Formula; System; Functional; Remark; Vertical transition level relative to the valence band maximum of Al0.25Ga0.75N, q = +3 → +2 [eV]; Ionic relaxation energy in charge state +2 after a vertical transition from charge state +3 [eV]; Vertical transition level relative to the valence band maximum of Al0.25Ga0.75N, q = +2 → +3 [eV]; Ionic relaxation energy in charge state +3 after a vertical transition from charge state +2 [eV]; ΔQ (+3/+2) [amu^½ Å]
Al vacancy near the SiO2/Al0.25Ga0.75N interface, polar faces of Al0.25Ga0.75N; at 3.1 Å into Al0.25Ga0.75N off interface 1, the Al0.25Ga0.75N (0001) metal-polar face bordering SiO2, with bonds to 4 N; DFT-HSE06; "one site in one model; a metastable level; the defect moves or rebonds away from this site; not converged with the cell's size; this method missed its lab check; includes rebonding"; 2.11; 0.88; 0.03; 1.21; 4.2